{"formula": "clean MgO(100)", "case": "surface O atom (bonded to 5 Mg, and to Cl of the adsorbate; 0.2 Å above the adsorbate-free surface's top heavy atom) beside intact adsorbed ClF3, coverage 0.71 × 10¹⁴ cm⁻²", "xc": "r2SCAN on r2SCAN+rVV10 geometries", "remark": "at best metastable, as a reacted form is lower; less sure, as electrons probably drifted into a level that the hole pulls down", "Bader charge of O (with the core hole, counting its charge) [e]": -0.81}
{"formula": "Si2H6* dissociation into SiH3SiH2* + H* on the Ir(211) surface at an acac coverage of 1.6 nm⁻²", "case": "1.82 nm² cell, acac: acetylacetonate", "xc": "r2SCAN+rVV10//rev-vdW-DF2", "remark": "the same calculation in rev-vdW-DF2 missed its lab check on clean surfaces' barriers; the layer has a lower arrangement that the search missed; the search may have missed a lower arrangement of the layer; the saddle is mainly another motion than the bond's breaking; a reactant or product has no intact minimum", "energy of the transition state relative to the gas-phase reactant [eV]": -0.57}
{"formula": "gas-phase oxidative-addition intermediate (reactants RhCl(CO) + SiHCl3, product RhH(SiCl3)Cl(CO))", "case": "on the triplet surface, with both reactant-side and product-side bonds", "xc": "r2SCAN-D4//ωB97X-D3(BJ)", "remark": "not checked against measurements", "enthalpy at 298 K relative to the separated reactants [kJ/mol]": -58.3}
{"formula": "corundum (aluminum oxide)", "case": "Ca_Al–Cu_i center, charge -1, spin 1/2, about C3 symmetry, nucleus: Ca with 9 O at 2.04 to 2.80 Å, part of the defect, 2.7 Å from the atom with the most spin", "xc": "HSE06", "remark": "this charge is never the stable one; the isotropic part lacks core polarization", "isotropic ⁴³Ca hyperfine coupling a [MHz]": -1.01, "axial ⁴³Ca hyperfine coupling b (A∥ = a + 2b) [MHz]": -0.08}
{"formula": "α-cristobalite SiO2 (101) slab, NH2 coverage 4.9 nm⁻²", "case": "etch step (*O)SiF3 + HF(g) + NH3(g) → *OH + NH3(g) + SiF4(g) (HF breaking the last Si-O back bond, with NH3 as the proton's relay; once the site has reacted with 2 HF), simulation box with 1.63 nm² in-plane area", "xc": "HSE06-D3(BJ)//r2SCAN+rVV10", "remark": "not checked against measurements; a better way to the gas may need less; the surface is metastable, as it has a lower form", "desorption energy of both gaseous products [eV]": 1.19}
{"formula": "amorphous In-Ga oxide (In:Ga = 3:1)", "case": "O atom (bonded to 3 In; to 4 In without the defect; 3.99 Å from the defect) at interstitial H (charge -1; as a hydroxyl; nearest metals In at 2.5 Å, In at 2.5 Å, In at 2.6 Å, In at 2.8 Å and In at 3.2 Å)", "xc": "LAK on r2SCAN geometries", "remark": "such values missed their lab check; a learned potential made the glass; metals trap two of the electrons, and in HSE06 such forms are almost never as stable as charge +1; includes a lasting rearrangement of the glass", "quadrupole coupling C_Q of ¹⁷O [MHz]": -1.86}
{"formula": "a-GaZnO (Ga:Zn = 2:1)", "case": "O atom (bonded to 3 Ga; 3.73 Å from the defect) at an O vacancy holding two H (charge +2; as one H on metal and a hydroxyl; the missing O was bonded to 2 Ga and 1 Zn; nearest metals Zn at 1.7 Å, Ga at 1.8 Å, Ga at 3.1 Å, Ga at 3.3 Å and Ga at 3.3 Å)", "xc": "HSE06 on r2SCAN geometries", "remark": "such values missed their lab check; a learned potential made the glass; includes a lasting rearrangement of the glass", "quadrupole coupling C_Q of ¹⁷O [MHz]": 4.39}
{"formula": "Sn5Cu6", "sg": "C2/c", "case": "η′-phase structure, axes b < c < a, β = 98°, in shear on (100) along [010], other stresses relaxed", "xc": "RPBE", "true shear stress (at 1.4% shear strain) [GPa]": 0.45, "true shear stress (at 3.5% shear strain) [GPa]": 1.09, "true shear stress (at 7% shear strain) [GPa]": 2.11, "true shear stress (at 10.5% shear strain) [GPa]": 3.19, "true shear stress (at 14% shear strain) [GPa]": 4.09, "true shear stress (at 17.5% shear strain) [GPa]": 4.45}
{"formula": "hydroxylated monoclinic ZrO2(001), with 7.5 bridging OH per nm²", "case": "reaction O-Ta(NMe2)4* + H2O → O-Ta(NMe2)3(OH)* + HNMe2 (co-reactant's ligand exchange; following O-H* + Ta(NMe2)5 → O-Ta(NMe2)4* + HNMe2; the grafted Ta is bonded to two O of the surface), 1.07 nm² cell", "xc": "HSE06-D3(BJ)//r2SCAN+rVV10", "calculated gap of the thin slab with its surface states (before the step) [eV]": 3.59, "highest occupied level of the slab (before the step, relative to vacuum) [eV]": -5.26, "lowest unoccupied level of the slab (before the step, relative to vacuum) [eV]": -1.68}
{"formula": "β-gallium(III) oxide", "case": "C_O–V_O center, on O bonded to 4 Ga at 2.01 Å on average and O bonded to 3 Ga at 1.87 Å on average, magnetization 1 μB per cell at charge +3 and 0 μB per cell at charge +2", "xc": "DD-r2SCAN", "remark": "one charge is never the lowest (negative U); the pair isn't bound at some charges; such values missed their lab check", "vertical emission energy if radiative (electron capture at charge +3) [eV]": 2.25, "vertical photoionization energy (electron release from charge +2) [eV]": 4.89}
{"formula": "a-InGaZnO4", "case": "reaction In-O + H2S → In-SH + H-O of one molecule with one In-O bond, at one 2.07 Å bond picked for a low transition state and for a low product, with the attacked In bonded to 5 O, and the leaving O to 1 Zn, 2 Ga and 1 In at angles of 93°, 117° and 129° to the bond, in the product", "xc": "r2SCAN+rVV10", "remark": "a learned potential made the glass; other bonds change too; the molecule splits at another bond first; the attacked bond doesn't fully break", "distance from the attacked In to the leaving O [Å]": 2.21, "distance from the attacked In to the molecule's S [Å]": 2.75, "distance from the molecule's S to the transferred H [Å]": 3.99, "distance from the leaving O to the transferred H [Å]": 1.00}
{"formula": "(100) surface of HfF4", "case": "ligand transfer F* + NbCl5 → Cl* + NbFCl4, which hands Cl to a top Hf atom (originally bonded to 6 F), periodic surface cell, 1.52 nm² in area", "xc": "r2SCAN+rVV10", "length of the new Cl-Hf bond in the product [Å]": 2.30}
{"formula": "ZrS2-supported ZrSSe layer (Se-Zr-S upward) in AbC AcB registry", "case": "stacking sequence read from the bottom up, capital letters denote anions, lattice-matched by strain", "xc": "HSE06 on r2SCAN+rVV10 geometries", "remark": "not checked against measurements", "calculated band gap [eV]": 1.37}
{"formula": "Pd2Lu7Te2", "sg": "Imm2", "case": "r²SCAN geometry, a < c < b setting", "xc": "PBEsol", "product ρλ of resistivity and mean free path (constant mean free path, along a) [×10⁻¹⁶ Ω m²]": 12.3, "product ρλ of resistivity and mean free path (constant mean free path, along b) [×10⁻¹⁶ Ω m²]": 107, "product ρλ of resistivity and mean free path (constant mean free path, along c) [×10⁻¹⁶ Ω m²]": 79.8, "product ρλ of resistivity and mean free path (constant mean free path, from the conductivity's mean over directions) [×10⁻¹⁶ Ω m²]": 29.1}
{"formula": "P on Si's site with added H near the interface of nitrided SiO2 on 4H-SiC(11-20)", "case": "2.2 Å deep in the 4H-SiC, measured from interface 1", "xc": "TASK", "remark": "one site in one model; shallow levels aren't counted; its depth differs with its charge", "stable charge with the Fermi level at the VBM of 4H-SiC [e]": 2, "stable charge with the Fermi level at the CBM of 4H-SiC [e]": 0.00}
{"formula": "monoclinic HfO2", "sg": "P21/c", "case": "Y on Hf's site next to interstitial H, net spin 0 μB at charge 0 and 1 μB at charge -1", "xc": "HSE06 + one-dimensional multiphonon theory", "remark": "one charge is never the lowest (negative U); from an extrapolated curve; such values missed their lab check badly, and real capture can be far faster", "direct multiphonon capture cross-section at 300 K (electron capture at charge 0) [cm²]": 5.3e-16, "direct multiphonon capture cross-section at 150 K (electron capture at charge 0) [cm²]": 6.1e-17, "direct multiphonon capture cross-section at 450 K (electron capture at charge 0) [cm²]": 1.5e-15, "direct multiphonon capture coefficient at 300 K (electron capture at charge 0) [cm³/s]": 4.9e-09, "activation energy of the capture cross-section near 300 K (electron capture at charge 0) [eV]": 0.08}